CH3-precovered (6.8 nm⁻²), Al-terminated θ-CuAl2(001) with adsorbed CuCl, 1.46 nm² cell by rev-vdW-DF2 (remark: the surface itself rearranges; the layer rearranges into a higher form than its reference, and a lower one may exist; an adsorbed state may be short-lived) → shortest Cu_ads–Cu_surf distance 2.35 Å, smallest bond length between Cu of the adsorbate and Al of the surface 2.59 Å, length of the Cu–Cl bond in the adsorbed state 2.11 Å
α-cristobalite SiO2(101) with 2.4 OSiMe3 and 2.4 OH per nm², O atom (in a molecule with no bond to the surface; bonded to H and C; accepting an H bond from O, donating an H bond to O) of intact adsorbed EtOH, coverage 0.61 per nm² by HSE06 ΔSCF on r2SCAN+rVV10 geometries (remark: not checked against measurements; one of several forms of this termination) → core-level O 1s binding-energy shift (relative to O bonded to H and C in gaseous EtOH) -1.24 eV
interstitial O in amorphous InGaZnO4 of low density (4.75 g/cm³), at a site where it rests at charge 0 as a peroxide ion, with O bonded to Ga at 1.91 Å, In at 2.21 Å, and O bonded to Zn at 2.06 Å, In at 2.22 Å by HSE06 (remark: a learned potential made the glass; not checked against measurements, and a related check on crystals missed; a single hole may be bound too weakly; one site in one model; a lower form of another sort isn't counted) → Ec − ε(0/-) 0.89 eV, Ec − ε(-/2-) 1.32 eV, ε(0/-) − Ev 1.35 eV, ε(-/2-) − Ev 0.92 eV
gas-phase reaction Ni(CO)3(NH3) → Ni(CO)2(NH3) + CO by a collision-limit estimate on r2SCAN-D4//PBE0-D3(BJ) (remark: not checked against measurements) → log10 k∞ (s⁻¹), upper bound, 200 °C 3.5, log10 k∞ (s⁻¹), upper bound, 300 °C 6.1, log10 k∞ (s⁻¹), upper bound, 400 °C 7.9
CH2CHCH2 adsorbed on the Al/Ni-terminated NiAl(110) surface by RPBE//rev-vdW-DF2 (remark: the same calculation in rev-vdW-DF2 missed its lab check) → formation energy (reference species: CH4(g), H2(g)) 3.93 eV
aqueous [Mn(H2PO4)(H2O)5]⁺, octahedral, sextet, ligand bound by 1 phosphoryl O, protonated at phosphoryl O ×2; ligand, in any protonation state: phosphate by ωB97M-V/SMD//B3LYP-D4 with no outer waters → Mn charge in Knizia's intrinsic atomic orbital scheme 1.46 e, Σq_IAO over the H2PO4 ligand -0.78 e, mean IAO charge of the aqua ligands 0.06 e, highest IAO charge on any H atom 0.437 e, spin density condensed to the manganese atom 4.80
wurtzite GaN co-doped with Zn (8.33% of cation sites) and Ti (8.33% of cation sites), (0001) film at -2% biaxial strain, one quasi-random Ga40Zn4Ti4N48 cell by r2SCAN+rVV10 → effective coordination number (ECN) of N 4.0, average bond length lav of N 1.930 Å
a-GaZnO (Ga:Zn = 2:1), O atom (bonded to 2 Ga and 1 Zn; 2.88 Å from the defect) at an O vacancy (charge 0; the missing O was bonded to 3 Ga; nearest metals Ga at 1.4 Å, Ga at 1.6 Å, Ga at 2.3 Å, Zn at 3.2 Å and Ga at 3.3 Å) by HSE06 on r2SCAN geometries (remark: such values missed their lab check; a learned potential made the glass) → ¹⁷O quadrupole coupling C_Q (eQV_zz/h) 5.53 MHz